Computed values

Hf(NEtMe)4 adsorbed on bare Ti(0001) (molecular adsorption, coverage 0.64 nm⁻²) was studied in vdW-DF2 (remark: at best metastable, as a reacted form is lower in r2SCAN+rVV10), where its shortest bond from adsorbate Hf to surface Ti equals 3.04 Å.